Calculated properties

Task: estimate the r2SCAN+rVV10 result for a top Sn atom (originally bonded to 5 O) carrying 2 Me2amd (the surface has 2 H on its O atoms; Me2amd = N,N'-dimethylacetamidinate) on uncovered (110) surface of SnO2 in the rutile structure (periodic surface cell, 1.29 nm² in area) (remark: a state may be metastable; sensitive to the slab's thickness).
Answer: Bader charge of the Sn atom 2.52 e, total Bader charge of the ligands -1.03 e, outward displacement of the Sn atom 0.65 Å, length of the Sn atom's shortest bond to the surface 2.04 Å and number of the Sn atom's remaining bonds to the surface 5